We ran r2SCAN on an interstitial hydrogen atom paired with an interstitial hydrogen atom (H_i–H_i) in beta-Ga2O3 in C2/m, No. 12 (charge state 0) and found that its q_Bader(Ga) for one atom 2.9 Å from the defect center is 1.91 e, its q_Bader(Ga) for one atom 3.2 Å from the defect center is 1.99 e, its q_Bader(O) for one atom 3.2 Å from the defect center is -1.31 e, its q_Bader(Ga) for one atom 4.3 Å from the defect center is 2.00 e and its mean QTAIM charge q(O) of 2 atoms 4.4 Å from the centre of the defect is -1.30 e.
We ran r2SCAN on r2SCAN+rVV10 geometries on a surface Ga atom (bonded to 4 O, and to O of the adsorbate; 2.2 Å below the adsorbate-free surface's top heavy atom) beside intact adsorbed MoO2Cl2 on bare a-InGaZnO4 surface (θ = 0.86 nm⁻²) (remark: one small patch, and a learned potential made the glass; partly dissociated, with a bond stretched by over 18%; at best metastable, as a reacted form is lower) and found that its ground-state partial charge on Ga from Bader analysis is 1.94 e and its net Bader charge of the core-ionized gallium atom, core-hole charge included is 2.33 e.
We ran r2SCAN on an interstitial hydrogen atom paired with phosphorus incorporated on the nitrogen sublattice (H_i–P_N) in wurtzite GaN in P6_3mc, No. 186 (charge state +1) and found that its q_Bader(Ga) for one atom 3.2 Å from the defect center is 1.46 e, its mean QTAIM charge q(Ga) of 2 atoms 3.5 Å from the centre of the defect is 1.63 e, its q_Bader(N) for one atom 3.8 Å from the defect center is -1.63 e and its mean QTAIM charge q(N) of 2 atoms 4.0 Å from the centre of the defect is -1.60 e.